Computed values

[r2SCAN+SOC] tetragonal HfTiZr₄Ga₄ intermetallic (P4/m, no. 83) (remark: doubtful): DOS near E_F (about ±0.4 eV) = 1.022 states/eV per atom, largest local magnetic moment (spin contribution) = 0.103 μB, maximum absolute local orbital moment = 0.004 μB
[r2SCAN meta-GGA] TiF3 (Pm-3m): DOS near E_F (about ±0.4 eV) = 0.550 states/eV per atom, spin polarization P close to the Fermi level = 99.90 %, largest local magnetic moment (spin contribution) = 0.794 μB